Computed values

Task: estimate the PBEsol result for a two-dimensional structure of Mo2S3Te.
Answer: lattice constant a 3.228 Å, lattice constant b 5.550 Å, mean distance to the nearest neighbour 2.439 Å, height between the outermost atoms 3.497 Å and mean distance from Te to its 3 nearest neighbours 2.707 Å

Q: What does PBE give for In(Pb) (site 1 of 2) in Pb2TiSnO6 (P4mm, tetragonal) (1 in 8)?
A: The lattice constant a is 3.889 Å, the lattice constant c is 9.882 Å, the mean distance from the doped site to its 4 nearest neighbours is 2.253 Å and the change in volume per atom is 1.408 %.

Q: What does PBEsol give for Ag substituting for Pt (next to 8 Fe, 2 Ni and 2 Pt) in Fe4CoPt2Ni (Cm) (12.5% Ag)?
A: The lattice constant a is 8.117 Å, the lattice constant b is 3.691 Å, the lattice constant c is 7.279 Å, the mean distance from the doped site to its 12 nearest neighbours is 2.639 Å and the change in volume per atom is 0.188 %.

Q: What does PBEsol give for Li4SrSe2I2 (P4/mmm)?
A: The lattice constant a is 4.700 Å and the lattice constant c is 11.27 Å.

Task: estimate the PBE+D3(BJ) result for In4TeSSe2 (Cm, monoclinic).
Answer: lattice constant a 16.89 Å, lattice constant b 4.082 Å, lattice constant c 7.030 Å, density 5.361 g/cm³, mean distance to the nearest neighbour 2.643 Å and β of the conventional cell 96.85 °

Task: estimate the r²SCAN result for MgCdSn2O6 (R3, rhombohedral).
Answer: lattice constant a 5.387 Å and lattice constant c 14.42 Å

Q: What does PBE give for TaWCN (Pmm2, orthorhombic)?
A: The lattice constant a is 2.871 Å, the lattice constant b is 2.955 Å and the lattice constant c is 5.099 Å.

Q: What does r²SCAN give for N(O) (site 4 of 6) in SbTiNbO6 (P-1, triclinic) (4.17% N)?
A: The lattice constant a is 4.858 Å, the lattice constant b is 5.526 Å, the lattice constant c is 8.669 Å, the mean distance from the doped site to its 3 nearest neighbours is 2.078 Å and the change in volume per atom is 0.863 %.

Q: What does PBE give for ScGa2AlO6 (R3, rhombohedral)?
A: The lattice constant a is 5.072 Å and the lattice constant c is 13.71 Å.

Q: What does PBE+D3(BJ) give for PtS2 (P-3m1)?
A: The lattice constant a is 3.584 Å and the lattice constant c is 4.643 Å.
When PtS2 (P-3m1) is measured, a = 3.54, c = 5.02 Å (CdI2 type (C6)).

Q: What does PBE give for Au substituting for Ru (next to 12 Ru) in Ru3Rh (P-6m2) (under -0.5% of biaxial strain in the (0001) plane, 8.33% Au)?
A: The lattice constant a is 2.709 Å, the lattice constant c is 8.735 Å, the mean distance from the doped site to its 12 nearest neighbours is 2.711 Å and the change in volume per atom is 0.929 %.

Task: estimate the r²SCAN result for S(P) (9-fold site) in PdCuP (P-62m, hexagonal) (11.1% S).
Answer: lattice constant a 6.257 Å, lattice constant c 3.649 Å, mean distance from the doped site to its 9 nearest neighbours 2.606 Å and change in volume per atom 1.464 %